Simulation summary

## Ti₂In (I4/mmm)
DFT-r2SCAN results
lattice constant a: 3.326 angstrom
c lattice constant: 9.960 angstrom
theoretical density: 6.346 g/cm^3
average nearest-neighbour interatomic distance: 2.840 angstrom
mean bond length at the Ti site for 4-fold coordination: 2.800 angstrom

## (100) MnAu₂Sn₆ surface (Immm), 9.0 Å film
DFT-r2SCAN results
average nearest-neighbour interatomic distance: 2.808 angstrom
film thickness t from the outermost nuclear positions: 6.889 angstrom
closest atom–atom distance: 2.759 angstrom

## V5GaB2 (I4/mcm), neutral V vacancy (14-fold site), 32-atom cell
r2SCAN+SOC results
DOS within ~0.4 eV of E_F: 0.540 states/eV per atom

## (100) CoPtNi₂ surface (I4̄m2), 7.2 Å film
MACE-MPA-0 (machine-learned potential) results
surface formation energy: 2.23 J/m²

## Co4Cu7Al (Cm), neutral Co vacancy (next to 1 Al, 4 Co and 7 Cu), 36-atom cell
DFT-PBEsol results
DOS within ~0.4 eV of E_F: 0.807 states/eV per atom
spin polarization near the Fermi level: -53.30 %
total spin magnetic moment of the cell: 14.62 μ_B
maximum local spin moment: 1.502 μ_B

## PtZn₂Al (P6₃/mmc), Ge dopant on an Al site (Ge_Al), 1 in 8
DFT-r2SCAN results
energy of substitution: 0.97 eV

## In₆GaN₇ (R3̄), neutral In-site vacancy (V_In), 28-atom cell
DFT-PBEsol results
DOS within ~0.4 eV of E_F: 0.482 states/eV per atom

## In₅AlP₄As₂ (Pm), Sn dopant on an Al site (Sn_Al), 1 in 4
DFT-r2SCAN results
lattice constant a: 5.934 angstrom
lattice parameter b: 4.191 angstrom
c lattice constant: 12.58 angstrom
average bond length at the dopant site (4 nearest neighbors): 2.613 angstrom
change in cell volume per atom: 1.711 %